At the rev-vdW-DF2 level, the band of the symmetric C-H stretch of CH2 bonded to C and O (the lower in wavenumber of 2 such; one mode per cell) at the reacting site after the step O-HfCl3* + glycol → O-HfCl2(OCH2CH2OH)* + HCl (earlier: HfCl4 binds at O-H and loses Cl as HCl) on SiO2(101) (α-cristobalite, 4.9 single silanols/nm²) (cell area 1.6 nm²) (remark: the product may have lower forms) shows a mean bond distance of the stretching bonds of 1.107 Å.